First-principles data

| formula | space group | method | remark | mixing energy relative to Pt<sub>5</sub>Sn and Pt<sub>5</sub>Ga in the C2/m structure [meV per atom] |
|---|---|---|---|---|
| Pt<sub>10</sub>GaSn | P-1 | WC | doubtful: it includes the strain energy of another functional's geometry | 4.218 |